Simulation summary

compound  symmetry  system  theory  result
CuNi3  I4/mmm, tetragonal  under 6 GPa  PBEsol  unit-cell parameter a 3.460 Å; c 6.889 Å; ρ 9.650 g cm⁻³; average nearest-neighbor distance 2.441 Å
In3PAsSb  Imm2, orthorhombic  (001)-plane biaxial strain: +1.5%  PBE  unit-cell parameter a 4.491 Å; b lattice parameter 4.491 Å; c 18.35 Å; ρ 5.135 g cm⁻³; average nearest-neighbor distance 2.688 Å; shortest As–X distance (X in the first shell) 2.694 Å